At the r2SCAN+rVV10 level, Tl$_{3}$In(SO$_{4}$)$_{4}$F$_{4}$ [P$\bar{1}$] shows an electrons' distance to the next band at their edge of 0.78 eV, a holes' least distance to the next band, among the states near their edge of 0.00 eV, a hole mass in the lightest direction of 3.62 mₑ, a hole mass in the heaviest direction of 13.22 mₑ, a distance from the holes' edge to the other spin's of 0.00 eV and a holes' distance to the next band at their edge of 0.11 eV.